Task: estimate the vdW-DF2 result for the (001) surface of KZrF5 (space group Immm) (4.6 Å film) (remark: doubtful: it includes the strain energy of another functional's geometry).
Answer: surface energy 0.23 J/m2

Task: estimate the LDA result for selenium at the oxygen position (next to 3 V) in CaV<sub>2</sub>O<sub>5</sub> (space group P2<sub>1</sub>/m, no. 11) (1/20 substitution) (remark: doubtful: it includes the strain energy of another functional's geometry).
Answer: substitution energy 5.27 eV

Task: estimate the PBE0 result for bromine at the oxygen position (site 1 of 3) in Mg<sub>3</sub>V<sub>2</sub>O<sub>8</sub> (space group Cmce, no. 64) (1/16 substitution) (remark: doubtful).
Answer: calculated widest gap near the Fermi level 3.683 eV
As measured, undoped Mg3V2O8 (Cmce) has an optical gap of 3.85 eV (fundamental absorption boundary, optical absorption).

Task: estimate the r²SCAN+SOC result for a neutral zinc-on-calcium antisite in BaCaZnSb<sub>2</sub> (space group Cmc2<sub>1</sub>, no. 36) (30-atom cell, chemical potentials of the pure elements) (remark: doubtful: it includes the strain energy of another functional's geometry).
Answer: formation energy 2.75 eV

Task: estimate the OFR2 result for tin at the silicon position in Hf<sub>3</sub>Si<sub>2</sub> (space group P4/mbm, no. 127) (1/12 substitution) (remark: doubtful: it includes the strain energy of another functional's geometry).
Answer: substitution energy 1.54 eV

Q: What does MS0 give for tin at the aluminum position in sodalite-type Sr<sub>4</sub>Al<sub>6</sub>O<sub>12</sub>S (1/12 substitution) (remark: doubtful: it includes the strain energy of another functional's geometry)?
A: The substitution energy is 6.40 eV.

Q: What does HSE06 give for La<sub>2</sub>AgAs<sub>2</sub>O (space group C2/m, no. 12)?
A: The formation energy is -1.85 eV/atom.

Task: estimate the LDA result for a (110)-oriented Zr<sub>5</sub>Zn<sub>4</sub>Ga surface (space group P4/mmm, no. 123) (8.7 Å thick layer) (remark: doubtful: it includes the strain energy of another functional's geometry).
Answer: surface energy 1.84 J/m2

Q: What does r2SCAN give for a (001)-oriented PtBiS surface (space group P2<sub>1</sub>3, no. 198) (12.6 Å thick layer)?
A: The mean distance to the nearest neighbour is 2.525 Å, the distance between the film's outermost nuclei is 11.30 Å and the shortest distance between two atoms is 2.393 Å.

Q: What does HSE06 give for silicon at the germanium position in YNi<sub>2</sub>GeP (space group I4mm, no. 107) (1/5 substitution)?
A: The density of states within about 0.4 eV of the Fermi level is 0.315 states/eV per atom.

Task: estimate the evGW0@r²SCAN result for CuMnGaSeS<sub>2</sub> (space group P1, no. 1) (remark: not the ground state).
Answer: calculated band gap 1.34 eV

Q: What does LDA give for a neutral vacancy on the molybdenum sublattice (next to 1 S and 5 Se) in a sheet of Mo<sub>3</sub>S<sub>2</sub>Se<sub>4</sub> (supercell size: 27 atoms) (remark: doubtful)?
A: The calculated widest gap near the Fermi level is 0.485 eV.

Task: estimate the HSE06 result for Th<sub>2</sub>Pd<sub>2</sub>In (space group P4/mbm, no. 127) (remark: doubtful: it includes the strain energy of another functional's geometry).
Answer: formation energy -0.96 eV/atom

Task: estimate the EAM (force field) result for Ti<sub>4</sub>AgAl<sub>5</sub> (space group P4/mmm, no. 123).
Answer: lowest optical phonon at the zone centre (negative if imaginary) 37.42 cm⁻¹

Q: What does PBEsol give for a neutral vacancy on the gallium sublattice in LaGa<sub>2</sub>Ge<sub>2</sub> (space group P-3m1, no. 164) (supercell size: 30 atoms)?
A: The density of states within about 0.4 eV of the Fermi level is 0.328 states/eV per atom.

Q: What does PBEsol give for a (110) film of SrLa<sub>4</sub>Ag<sub>5</sub> (around 8 Å in thickness)?
A: The work function is 2.96 eV.

Task: estimate the GFN1-xTB (tight binding) result for antimony at the tin position (next to 2 Ge and 2 Si) in Sn<sub>2</sub>Ge<sub>5</sub>Si<sub>9</sub> (space group P1, no. 1) (1/4 substitution).
Answer: calculated widest gap near the Fermi level 0.304 eV and calculated gap between filled and empty levels 0.000 eV

Task: estimate the PBEsol result for La<sub>2</sub>Ni<sub>2</sub>Sn (space group P4/mbm, no. 127).
Answer: lowest optical phonon at the zone centre (negative if imaginary) 35.67 cm⁻¹

Q: What does HSE06 give for Fe substituting for Co in TaMnCoGa (space group F-43m) (1 in 8)?
A: The calculated widest gap near the Fermi level is 0.962 eV and the calculated gap between filled and empty levels is 0.000 eV.

Q: What does PBEsol give for Hf2CoNi6 (space group C2/m)?
A: The formation energy is -0.44 eV/atom.

Q: What does vdW-DF-cx give for the (100) surface of Au4Cu (space group I4/m) (12.8 Å film)?
A: The density of states within about 0.2 eV of the Fermi level is 0.266 states/eV per atom.

Task: estimate the BEEF-vdW result for a neutral vacancy on the oxygen sublattice (site 4 of 4) in Lu<sub>2</sub>TaNbO<sub>8</sub> (space group P2, no. 3) (24-atom cell, chemical potentials of the pure elements) (remark: doubtful: it includes the strain energy of another functional's geometry).
Answer: formation energy 6.20 eV

Task: estimate the optB88-vdW result for TaNbW<sub>14</sub> (space group Cmmm, no. 65).
Answer: density of states within about 0.4 eV of the Fermi level 0.435 states/eV per atom

Task: estimate the HISS result for a (0001)-oriented MgCu<sub>2</sub>Zn<sub>4</sub> surface (space group R-3m, no. 166) (12.4 Å thick layer).
Answer: density of states within about 0.2 eV of the Fermi level 0.245 states/eV per atom

Q: What does M06-SX give for a neutral vacancy on the beryllium sublattice in BeSe (space group P4/nmm, no. 129) (supercell size: 64 atoms) (remark: doubtful)?
A: The net spin moment of the cell is 2 μB.

Task: estimate the r2SCAN result for CoAl<sub>5</sub> (space group P-3m1, no. 164).
Answer: magnetic moment 0.13 μB/atom

Q: What does r2SCAN give for lead at the niobium position in rhombohedral perovskite KNbO<sub>3</sub> (1/7 substitution)?
A: The substitution energy is 9.15 eV.

Q: What does PBEsol give for a (10-10)-oriented YNi<sub>4</sub>Ga<sub>2</sub>Al surface (space group R-3m, no. 166) (4.6 Å thick layer)?
A: The surface energy is 1.64 J/m2.

Q: What does PBEsol give for Y substituting for La in SrLaIr (space group P3m1) (1 in 9)?
A: The lattice constant a is 4.188 Å, the lattice constant c is 6.743 Å, the mean distance from the doped site to its 3 nearest neighbours is 2.725 Å and the change in volume per atom is -0.819 %.

Task: estimate the r²SCAN+D4 result for Rb<sub>3</sub>Ag<sub>3</sub>SbSe<sub>8</sub> (space group P1, no. 1) (near pair) (remark: doubtful: the reference from which the result counts may be unsound).
Answer: interaction energy of the pair (negative for attraction) 0.653 eV

Q: What does PBEsol give for Ag2La4HgSn (space group Pmmm)?
A: The density of states within about 0.4 eV of the Fermi level is 0.963 states/eV per atom, the shear modulus (Hill average) is 16.77 GPa, the Young's modulus (Hill average) is 45.84 GPa, the highest zone-centre vibration of the computed cell is 139.4 cm⁻¹, the Poisson's ratio (Hill average) is 0.367 and the longitudinal speed of sound in a polycrystal is 3.115 km/s.

Task: estimate the N12-SX result for a (110) film of RhPdZnGa (around 8 Å in thickness).
Answer: calculated band gap 0.00 eV